With LAK on r²SCAN geometries, we obtain for an O atom (neighbours Ga at 1.96 Å (which has 3 O), In at 2.15 Å (4 O), In at 2.23 Å (5 O), In at 2.35 Å (6 O); 2.56 Å from the defect) at an O vacancy holding one H (charge 0; as H on metal; the missing O was bonded to 3 In and 1 Ga; nearest metals Ga at 1.6 Å, In at 2.3 Å, In at 2.5 Å, In at 3.6 Å and Ga at 3.8 Å) in amorphous In-Ga-Zn oxide (In:Ga:Zn = 3:1:1) (remark: not checked against measurements; a learned potential made the glass; it may ionize in a larger cell; this form is never the stable one in HSE06) a ¹⁷O isotropic hyperfine coupling constant of -120 MHz, a smallest-magnitude principal value of the ¹⁷O hyperfine tensor of -109 MHz, an intermediate-magnitude principal value of the ¹⁷O hyperfine tensor of -109 MHz and a largest-magnitude ¹⁷O A-tensor principal component of -143 MHz. With HSEsol, we obtain for Cl on O's site next to interstitial H in Cu2O (space group Pn-3m) (in its lowest form at each charge) (remark: not checked against measurements) a charge-state +1 relaxation volume, Fermi level pinned to the valence band edge of 8.5 Å^3 and an Ω_rel for q = +1 with EF at the conduction-band minimum of 12.2 Å^3. Calculations on O_i near the a-HfO₂/a-SiO₂ interface (in a-SiO₂, 0.7 Å from interface 2, bonded to 1 Hf + 1 Si for q = 0 and 2 Hf + 1 Si for q = -2) with r²SCAN (remark: one site in one model; the defect moves or rebonds away from this site; its depth differs with its charge; the same calculation in HSE06 missed its lab check) yield an ε(0/-2) − E_VBM, a-HfO₂ of 1.05 eV. With r²SCAN, we obtain for oxygen interstitial defect in amorphous In-Ga-Zn oxide of metal composition In:Ga:Zn = 1:2:1 (at a site where it rests at charge 0 as a peroxide ion, with O bonded to Zn at 2.04 Å, Zn at 2.04 Å, Zn at 2.05 Å, and O bonded to Ga at 2.01 Å, In at 2.20 Å) (remark: a learned potential made the glass; not checked against measurements, and a related check on crystals missed; a single hole may be bound too weakly; one site in one model; includes a lasting rearrangement of the glass) a double acceptor level (−1/−2) below Ec of 1.19 eV and a double acceptor level (−1/−2) above Ev of 0.38 eV. With r²SCAN, we obtain for an O atom (bonded to 1 In and 2 Ga; 3.90 Å from the defect) at an O vacancy holding one H (charge -1; as H on metal; the missing O was bonded to 1 In and 3 Zn; nearest metals In at 1.6 Å, In at 1.8 Å, Zn at 2.0 Å, Zn at 3.6 Å and In at 3.9 Å) in amorphous InGaZnO₄ quenched at 270 K/ps (remark: such values missed their lab check; a learned potential made the glass; metals trap two of the electrons, and in HSE06 such forms are almost never as stable as charge +1; includes a lasting rearrangement of the glass) a nuclear quadrupole coupling constant C_Q of ¹⁷O of 5.34 MHz and a η (EFG) of 0.83. Calculations on a free-standing (011) slab of polar orthorhombic (Pca21) Hf₀.₅Zr₀.₅O₂ with 8 cation layers (polar axis c, Hf and Zr in alternate planes, at -3% biaxial strain, with 1 × (OH⁻ added on the positive face and H⁺ added on the negative face) per 35 Å² cell) with one-shot HSE06 on r²SCAN+rVV10 orbitals and geometries (remark: this method missed its lab check; sensitive to the arrangement of H; the k-mesh can miss a band edge) yield an IE from the bulk valence band edge (P⁺ face) of 7.89 eV and an ionisation energy from the bulk band edge (polarisation's negative face) of 6.99 eV. Calculations on the band of the Si-H stretch of SiH bonded to three Si (one mode per cell) at the reacting site after the step BH3(g) + H* → BH2* + H2(g) (at a surface Ge atom next to Si) on H-terminated Si(001)-(2×1) (supercell cross-section 2.4 nm²) with GGA-PBEsol (remark: not checked against measurements; the product may have lower forms) yield an infrared intensity per cell for polarization perpendicular to the surface of 8.6 km/mol. With optB88-vdW//rev-vdW-DF2, we obtain for the reaction MoCp(CO)2(NO)* → MoCp(CO)2* + NO* on Mo(110) precovered with 1.7 (Cp) per nm² (1.75 nm² cell) (remark: the same calculation in rev-vdW-DF2 missed its lab check on clean surfaces' barriers; the barrier may be too high, as the path starts above the reactants' lowest state) an ETS − E(gas-phase reactant) of -5.44 eV. With rev-vdW-DF2, we obtain for F substituting for one Ti atom at a depth of 1.3 Å in Al-terminated γ-TiAl(110) (indices with respect to the four-atom unit cell, F leaves the site during geometry optimization) (remark: this method missed its lab check on pure metals; metastable, as a structure with a displaced host atom lies lower) an E_f(F_Ti) vs. HF(g) − 0.5 H₂(g) and solid Ti of 0.12 eV and a segregation energy ΔE_seg referenced to a like site 4.2 Å beneath the surface (negative values favour this site) of -1.36 eV. With r²SCAN+rVV10, we obtain for the 8-formula-unit SrTiO₃ perovskite supercell with 1 Na substituted for Sr and 1 F for O (lowest-energy configuration found, relaxed to zero stress, space group Cm) (remark: not checked against measurements) an O character of the VBM of 0.98, a relative contribution of Ti orbitals to the CB edge of 0.92 and a relative contribution of O orbitals to the CB edge of 0.05. Calculations on a Cl atom (in Cl2Si; bonded to Si; one of 2 alike) of reacted SiH2Cl2 (split into Cl2Si (on Co) and 2 × H (on Co)) on bare Co(0001) (coverage 1.19 per nm²) with r²SCAN ΔSCF on r²SCAN+rVV10 geometries (remark: its lab check passed, but had no case like this; other products may be lower) yield a Cl 2p3/2 BE (vs. EF, one-point calibration to experiment) of 199.02 eV. Calculations on the aqueous species Fe(NH₃)(H₂O)₅³⁺ (sextet state, octahedral geometry) with ωB97M-V/SMD//B3LYP-D4 with no outer waters yield a Wiberg bond order of the Fe–NH3 bond of 0.33, a Fe–Ow Wiberg bond index (min) of 0.23 and a maximum Fe–OH₂ Wiberg bond index of 0.26. Calculations on the reaction SiHOCH(CH2N(CH3)2)(CH3)* → dmap* + SiH* on Cu(111) (dmap: 1-dimethylamino-2-propoxide) with r²SCAN+rVV10//rev-vdW-DF2 (remark: the same calculation in rev-vdW-DF2 missed its lab check) yield an intrinsic activation energy of the surface step, from the adsorbed reactant of 1.05 eV. With DFT-LDA, we obtain for polar orthorhombic (space group No. 29) ZrO₂ with Ge on 3.12% of cation sites and uncompensated V_O on 1.56% of the O sublattice (stress-free, Zr₃₁GeO₆₃ SQS supercell, one configuration) (remark: not checked against measurements) an a-axis lattice parameter of 5.219 Å, a cell parameter b of 5.009 Å and a c-axis lattice parameter of 5.041 Å. With PBE0-D3(BJ)/SMD//B3LYP-D4, we obtain for the aqueous cleavage of the Al-O bond of Al(OH)2(H2O)-OSi(OH)3 (a cluster model of a silicate of Al) by NH2OH (by its O) (3 further explicit waters, etchant at 1 mol/L, a path on which the metal first binds the new group) (remark: this method missed its lab check; the change with temperature is unreliable; the metal has fewer neighbors than in many solids, so may react far more easily than its film; the metal may hold too few waters; ωB97M-V's barriers on metals are below measured ones; forms with a further bridge, which can be much lower, were left out) a base-10 logarithm of the per-bond Eyring rate in s⁻¹ at 80 °C and an etchant concentration of 1 mol L⁻¹ of 4.1. With one-shot HSE06 on r²SCAN+rVV10 orbitals and geometries, we obtain for an unsupported (110) slab of rutile SnO₂ (space group P42/mnm) containing 4 cation layers (2×1 slab model with a 43 Å² cross section, 2 HCl added to each of its two faces) (remark: not checked against measurements; sensitive to the arrangement of H; a one-shot gap may be too wide; the k-mesh can miss a band edge) an average bulk-based EA of the two surfaces of 6.18 eV. Calculations on a Ga atom (neighbours O at 1.92, 1.98, 1.99 and 2.02 Å; H at 1.61 Å; nearest metal Ga at 2.90 Å; 1.61 Å from the defect) at an O vacancy holding one H (charge -1; as H on metal; the missing O was bonded to 3 Ga; nearest metals Ga at 1.9 Å, Ga at 2.0 Å, Ga at 2.6 Å, Ga at 3.2 Å and Ga at 3.4 Å) in amorphous indium gallium oxide with an atomic In:Ga ratio of 1:5 with r²SCAN ΔSCF (remark: not checked against measurements; a learned potential made the glass; metals trap two of the electrons, and in HSE06 such forms are almost never as stable as charge +1; without the cell's charged background, about 0.2 eV higher per unit of positive charge) yield a ΔEB(Ga 2p) with respect to the pristine-film Ga average of -0.29 eV. Calculations on an In atom (neighbours O at 2.06, 2.10, 2.31 and 2.32 Å; H at 1.72 Å; nearest metal Zn at 3.08 Å; 1.72 Å from the defect) at an O vacancy holding one H (charge +1; as H on metal; the missing O was bonded to 2 In and 2 Zn; nearest metals In at 1.9 Å, Zn at 2.5 Å, In at 2.6 Å, Zn at 3.0 Å and Zn at 3.4 Å) in amorphous indium gallium zinc oxide with an atomic ratio of In:Ga:Zn = 1:1:2 with HSE06 ΔSCF on r²SCAN geometries (remark: not checked against measurements; a learned potential made the glass; without the cell's charged background, about 0.2 eV higher per unit of positive charge) yield a ΔEB(In 3d) with respect to the pristine-film In average of 0.23 eV. With rev-vdW-DF2//r²SCAN+rVV10, we obtain for the reaction SiH3* + H* → SiH2* + H2(g) (elimination from an adsorbed fragment; the group's H leaves with the other site's H) at the two atoms of one dimer (Ge-SiH3 and Ge-H) on H-terminated Ge(001)-(2×1) except at the reaction site (periodic surface cell, 2.56 nm²) (remark: not checked against measurements; a spin crossing wasn't calculated) an activation energy of 2.07 eV and a max(Ej − Ei) over all states i and later states j of the reaction path, including the desorbed state of 2.17 eV. Calculations on decomposition of adsorbed CH₂CCHC to adsorbed CH₂C and adsorbed CHC on the Ir(111) surface with RPBE//rev-vdW-DF2 (remark: not checked against measurements) yield a ΔE_rxn (species adsorbed separately) of 0.24 eV. With ωB97M-V//ωB97X-D3(BJ) (ωB97X-V for some structures), we obtain for the gas-phase addition MoOF4 + CH3OH → Mo(CH3O)(OH)F4 an Eckart tunnelling correction κ for the highest-energy TS at 100 °C of 4.4, an Eckart tunnelling correction κ for the highest-energy TS at 200 °C of 2.3, an Eckart tunnelling correction κ for the highest-energy TS at 300 °C of 1.7 and an Eckart tunnelling correction κ for the highest-energy TS at 400 °C of 1.5. Calculations on an N atom (in C12H33HfN4; bonded to H, 2 C and Hf; donating an H bond to O) of reacted Hf(NEtMe)4 (turned into C12H33HfN4 (with H from the slab, on O)) on a-SiO₂ (4.1 OH/nm²) (areal coverage of 0.69 per square nanometer) with r²SCAN ΔSCF on r²SCAN+rVV10 geometries (remark: not checked against measurements; one small patch, and a learned potential made the glass; the surface is metastable, as it has a lower form; other products may be lower) yield a N 1s core-level shift relative to N bonded to 2 C and one Hf in gas-phase Hf(NEtMe)4 of 1.94 eV, an initial-state contribution to the N 1s core-level shift relative to N bonded to 2 C and Hf in gas-phase Hf(NEtMe)4 of 1.98 eV and a screening part of the N 1s CLS (ref. N bonded to 2 C and Hf in TEMAH gas) of -0.04 eV. With r²SCAN+rVV10, we obtain for the reaction Si-N + NH3 → Si-NH2 + H-N of one molecule with one Si-N bond in amorphous phase of Si₃N₄ (single representative site, initially r(Si–N) = 1.74 Å, 4 N on the attacked Si, 3 Si on the leaving N, angles to the bond 118°/124°, transition state) (remark: a learned potential made the glass; other bonds change too; the highest of 2 saddles; the attacked bond doesn't fully break; a higher saddle may lie on the way) a Bader charge on the attacked Si atom of 3.05 e, a leaving N Bader charge of -2.11 e, a Bader charge on the N atom of the molecule of -1.60 e and a net Bader charge on the transferring H of 0.49 e. With rev-vdW-DF2, we obtain for the reaction AlF* → Al* + F* on Al-terminated Al3Ti(110) a breaking Al-F bond distance at the TS of 2.52 Å, a magnitude of the TS imaginary frequency with the slab atoms held fixed of 106 1/cm, a net atomic Bader charges summed over the adsorbate in the transition state of -0.68 e and a ZPE difference between transition state and initial state of -0.02 eV.